Simulation summary

r2SCAN meta-GGA run on cubic potassium cesium antimonide(1 1 0) surface, 12.1 Å thick film finished: computed minimum direct band gap = 0.820 eV [experimental value: CsK2Sb (cubic, Fm-3m): band gap = 1.0 eV (p-type photocathode)]
DFT-LDA run on Hf10Zn4AlGa [Cmmm] (remark: doubtful: it includes the strain energy of another functional's geometry) finished: E_f = -0.23 eV per atom
DFT-LDA run on CsRbNa2Cu2P2 [Pm] finished: average electron effective mass = 0.22 m_0
PBEsol+DMFT run on TiPt3SSe7 [Cm], In_{Pt} (site 3 of 3), substitution level 1/6 finished: largest lasting magnetic moment of any d shell in the paramagnetic regime = 0.061 μB, largest instantaneous d-electron local moment = 1.465 μB